Simulation summary

When YNaCs₂Cl₆ (Fm-3m) is calculated with PBE0@PBE, the calculated band gap E_g is 7.43 eV.

We ran PW91 on Ta3Co8Al (R3m) (at 5 GPa) (remark: doubtful: the result may have an error that comes from the set-up or the analysis) and found that its spin polarization P close to the Fermi level is -6.58 % and its maximum atom-resolved spin moment is 0.171 Bohr magnetons.

We ran DFT-PBE on GaInScN₃ (Cm) (remark: doubtful: it includes the strain energy of another functional's geometry) and found that its formation enthalpy is -0.61 eV atom⁻¹.

We ran DFT-PBEsol on Ag₂Ba₂CSe (P-6m2) (at 1 GPa) and found that its a-axis lattice constant is 4.337 Å, its unit cell dimension c is 8.794 Å, its crystallographic density D_x is 6.739 g/cm^3, its average nearest-neighbour interatomic distance is 2.709 Å, its shortest center-to-vertex distance in the C coordination polyhedron is 2.504 Å and its distance from carbon to the furthest atom in its first coordination sphere is 2.504 Å.

When RbSO₂F (P2₁/m) is calculated with PBEsol+D3, the directional harmonic mean hole mass ⟨1/m_h*⟩⁻¹ is 3.863 mₑ.

We ran DFT-r2SCAN on TaCu (Pm-3m) (remark: doubtful: it includes the strain energy of another functional's geometry) and found that its formation enthalpy is 0.19 eV atom⁻¹.

When MgBeO₂ (P3m1) is calculated with DFT-PBE, the formation enthalpy is -2.50 eV atom⁻¹.

We ran DFT-r2SCAN on Sn₂CoCu₅ (Pmm2) (at 2.5 GPa) and found that its calculated band gap E_g is 0.00 eV.

When Ta₂LiCsO₆ (R3m) is calculated with SevenNet-l3i5 (machine-learned potential) (remark: without LO-TO splitting), the highest-frequency Γ mode without LO–TO splitting is 863 cm^-1.

When Al2SeS (P63mc) is calculated with PET-OMat-S+D3(BJ) (machine-learned potential), the atomic volume is 23.0 Å^3/atom.

When WZrNbN₃ (I4mm) is calculated with optB88-vdW (remark: doubtful: it includes the strain energy of another functional's geometry), the formation enthalpy is -1.03 eV atom⁻¹.

We ran DFT-PBE on AgO (P2₁/c) (+0.8% biaxial strain in the (001) plane) and found that its a-axis lattice constant is 5.724 Å, its b-axis lattice constant is 3.785 Å, its unit cell dimension c is 5.563 Å, its crystallographic density D_x is 7.124 g/cm^3, its average nearest-neighbour interatomic distance is 2.071 Å and its shortest center-to-vertex distance in the Ag coordination polyhedron is 2.051 Å. As measured, unstrained AgO (P21/c) has a density of 7.483 g/cm³ (298 K).